First-principles data

Crystal & Space group & Theory & E$_{form}$ [eV/atom] \\
\hline
Ba$_{2}$GaSe$_{4}$ & P2$_{1}$/c & BEEF-vdW & -1.5 \\